First-principles data

Crystal; Space group; System; Functional; Remark; Result
NiPtSn; P6₃/mmc; (0001) facet; r²SCAN; on the NiSn side of (0001), next to Ni; "H₂S dissociation barrier relative to the adsorbed molecule at the r2SCAN level 0.43 eV; r²SCAN transition state energy for dissociative chemisorption of H₂S -0.01 eV"
MnPd₆Pb; R3̄m; (0001) facet; r²SCAN; on (0001), next to Pd; "H₂S dissociation barrier relative to the adsorbed molecule at the r2SCAN level 0.14 eV; r²SCAN transition state energy for dissociative chemisorption of H₂S -0.29 eV; E_ads(dissociated H₂S, adjacent fragments, r2SCAN) -1.00 eV"
Mn₃Pd₆Pb; P4/mmm; (001) facet; r²SCAN; on the Pd side of (001), next to Pd; "H₂S dissociation barrier relative to the adsorbed molecule at the r2SCAN level 0.12 eV; r²SCAN transition state energy for dissociative chemisorption of H₂S -0.4 eV"